gallium zinc oxide (amorphous, 1 Ga per 1 Zn), O atom (bonded to 2 Ga and 2 Zn; to 2 Ga and 1 Zn without the defect; 2.93 Å from the defect) at interstitial H (charge -1; as a hydroxyl; nearest metals Zn at 2.4 Å, Ga at 2.5 Å, Ga at 2.6 Å, Zn at 2.7 Å and Ga at 3.0 Å) by HSE06 on r2SCAN geometries (remark: such values missed their lab check; a learned potential made the glass; metals trap two of the electrons; includes a lasting rearrangement of the glass) -> quadrupole coupling C_Q of ¹⁷O 2.62 MHz
a-InGaZnO (In:Ga:Zn = 2:3:1), O atom (bonded to 3 Ga at 1.87 to 1.91 Å), quenched sample no. 5, free of defects by r2SCAN with semicore states (remark: such values missed their lab check; a learned potential made the glass) -> quadrupole coupling C_Q of ¹⁷O 5.82 MHz
a-InGaZnO (In:Ga:Zn = 1:3:6), O atom (bonded to 1 Ga and 2 Zn at 1.81 to 1.94 Å), quenched sample no. 7, free of defects by r2SCAN with semicore states (remark: such values missed their lab check; a learned potential made the glass) -> quadrupole coupling C_Q of ¹⁷O 4.31 MHz
indium gallium oxide (amorphous, 1 In per 2 Ga), O atom (bonded to 3 Ga; 2.62 Å from the defect) at an O vacancy holding one H (charge -1; as H on metal; the missing O was bonded to 1 In and 2 Ga; nearest metals Ga at 1.6 Å, In at 1.7 Å, Ga at 2.1 Å, Ga at 3.2 Å and Ga at 3.8 Å) by HSE06 on r2SCAN geometries (remark: such values missed their lab check; a learned potential made the glass; metals trap two of the electrons, and in HSE06 such forms are almost never as stable as charge +1) -> quadrupole coupling C_Q of ¹⁷O 4.85 MHz
amorphous In-Zn oxide (In:Zn = 2:1), O atom (bonded to 2 In and 2 Zn at 1.93 to 2.24 Å), defect-free, quenched sample 6 by LAK on r2SCAN geometries (remark: such values missed their lab check; a learned potential made the glass) -> quadrupole coupling C_Q of ¹⁷O 3.65 MHz
gallium zinc oxide (amorphous, 1 Ga per 5 Zn), O atom (bonded to 1 Ga and 3 Zn; 2.86 Å from the defect) at an O vacancy holding two H (charge +2; as one H on metal and a hydroxyl; the missing O was bonded to 1 Ga and 3 Zn; nearest metals Ga at 1.7 Å, Zn at 2.1 Å, Zn at 2.1 Å, Zn at 2.3 Å and Zn at 3.4 Å) by r2SCAN (remark: such values missed their lab check; a learned potential made the glass) -> quadrupole coupling C_Q of ¹⁷O 3.07 MHz, field-gradient asymmetry η 0.21
a-InGaZnO (In:Ga:Zn = 10:1:1), O atom (bonded to 4 In at 2.08 to 2.36 Å), quenched sample no. 5, free of defects by LAK on r2SCAN geometries (remark: such values missed their lab check; a learned potential made the glass) -> quadrupole coupling C_Q of ¹⁷O 3.24 MHz
gallium zinc oxide (amorphous, 2 Ga per 1 Zn), O atom (bonded to 2 Ga and 1 Zn; 1.99 Å from the defect) at interstitial H (charge +1; as a hydroxyl; nearest metals Ga at 2.3 Å, Ga at 2.6 Å, Ga at 2.7 Å, Ga at 3.1 Å and Ga at 3.3 Å) by HSE06 on r2SCAN geometries (remark: such values missed their lab check; a learned potential made the glass; includes a lasting rearrangement of the glass) -> quadrupole coupling C_Q of ¹⁷O 4.35 MHz
low-density amorphous structure of InGaZnO4 at 4.75 grams per cubic centimetre, O atom (bonded to 2 In and 1 Ga; 3.37 Å from the defect) at an O vacancy with one H 3.0 Å away (charge -1; as H on metal; the missing O was bonded to 2 In and 1 Zn; the metals nearest to the vacant site are In at 1.4 Å, In at 2.4 Å, Zn at 2.6 Å, Ga at 3.1 Å and In at 3.7 Å) by HSE06 on r2SCAN geometries (remark: such values missed their lab check; a learned potential made the glass; metals trap two of the electrons, and in HSE06 such forms are almost never as stable as charge +1) -> quadrupole coupling C_Q of ¹⁷O 5.30 MHz
a-InGaZnO (In:Ga:Zn = 3:1:1), O atom (neighbours Zn at 2.06 Å (which has 4 O), In at 2.14 Å (6 O), In at 2.20 Å (5 O), In at 2.22 Å (5 O); 2.68 Å from the defect) at an O vacancy (charge +2; the missing O was bonded to 2 In and 2 Zn; nearest metals Zn at 2.2 Å, In at 2.5 Å, Zn at 2.6 Å, In at 2.7 Å and Zn at 3.6 Å) by LAK on r2SCAN geometries (remark: such values missed their lab check; a learned potential made the glass; the sign means little, as η is near 1) -> quadrupole coupling C_Q of ¹⁷O 1.12 MHz, field-gradient asymmetry η 0.95
indium zinc oxide (amorphous, 1 In per 2 Zn), O atom (neighbours Zn at 1.94 Å (which has 4 O), Zn at 2.06 Å (4 O), Zn at 2.07 Å (4 O), In at 2.19 Å (5 O); 1.76 Å from the defect) at an O vacancy holding one H (charge +1; as H on metal; the missing O was bonded to 2 In and 2 Zn; nearest metals Zn at 1.9 Å, In at 2.0 Å, Zn at 2.3 Å, In at 2.4 Å and Zn at 3.3 Å) by HSE06 on r2SCAN geometries (remark: such values missed their lab check; a learned potential made the glass; the sign means little, as η is near 1) -> quadrupole coupling C_Q of ¹⁷O 2.41 MHz, field-gradient asymmetry η 0.87
indium gallium oxide (amorphous, 2 In per 1 Ga), O atom (bonded to 3 In and 1 Ga; 3.38 Å from the defect) at an O vacancy holding one H (charge +1; as H on metal; the missing O was bonded to 4 In; nearest metals In at 2.2 Å, In at 2.2 Å, In at 2.4 Å, In at 2.6 Å and In at 3.6 Å) by r2SCAN (remark: such values missed their lab check; a learned potential made the glass) -> quadrupole coupling C_Q of ¹⁷O -1.64 MHz, field-gradient asymmetry η 0.88
amorphous In-Ga oxide (In:Ga = 1:5), O atom (bonded to 3 Ga; 3.25 Å from the defect) at an O vacancy with one H 2.9 Å away (charge -1; as H on metal; the missing O was bonded to 4 Ga; the metals nearest to the vacant site are Ga at 1.4 Å, Ga at 1.5 Å, Ga at 2.4 Å, Ga at 3.5 Å and Ga at 3.8 Å) by LAK on r2SCAN geometries (remark: such values missed their lab check; a learned potential made the glass; metals trap two of the electrons, and in HSE06 such forms are almost never as stable as charge +1) -> quadrupole coupling C_Q of ¹⁷O 5.72 MHz
a-InGaZnO (In:Ga:Zn = 3:2:1), O atom (bonded to 1 In and 2 Ga; to 2 In and 2 Ga without the defect; 3.88 Å from the defect) at an O vacancy (charge 0; the missing O was bonded to 1 In and 2 Ga; nearest metals In at 1.7 Å, Ga at 1.8 Å, Ga at 2.6 Å, Ga at 3.1 Å and In at 3.8 Å) by r2SCAN (remark: such values missed their lab check; a learned potential made the glass) -> quadrupole coupling C_Q of ¹⁷O 3.97 MHz, field-gradient asymmetry η 0.07
gallium zinc oxide (amorphous, 5 Ga per 1 Zn), O atom (bonded to 3 Ga; 3.98 Å from the defect) at an O vacancy holding two H (charge +2; as one H on metal and a hydroxyl; the missing O was bonded to 3 Ga; nearest metals Ga at 1.8 Å, Ga at 2.0 Å, Ga at 2.2 Å, Ga at 3.1 Å and Zn at 3.6 Å) by LAK on r2SCAN geometries (remark: such values missed their lab check; a learned potential made the glass) -> quadrupole coupling C_Q of ¹⁷O 4.71 MHz
a-InGaZnO (In:Ga:Zn = 1:4:1), O atom (bonded to 2 In and 1 Ga; to 1 In, 2 Ga and 1 Zn without the defect; 1.82 Å from the defect) at an O vacancy holding one H (charge -1; as H on metal; the missing O was bonded to 1 In, 2 Ga and 1 Zn; nearest metals Ga at 1.7 Å, Zn at 2.1 Å, In at 2.3 Å, Ga at 2.6 Å and Ga at 3.4 Å) by LAK on r2SCAN geometries (remark: such values missed their lab check; a learned potential made the glass; metals trap two of the electrons, and in HSE06 such forms are almost never as stable as charge +1; includes a lasting rearrangement of the glass) -> quadrupole coupling C_Q of ¹⁷O 3.50 MHz